First-principles data

Within GFN1-xTB (tight binding), MoSi4C5 (R3m) (remark: doubtful: the average over energy may be far from the value at the Fermi level itself, and can even change the other way) is found to have an average DOS within approximately ±0.4 eV of the Fermi level of 0.303 states/eV per atom.
B substituting for N (site 2 of 6) in TiMo3CN3 (P3m1) (16.7% B) was studied in r2SCAN meta-GGA, where its average DOS within approximately ±0.4 eV of the Fermi level equals 0.454 states/eV per atom.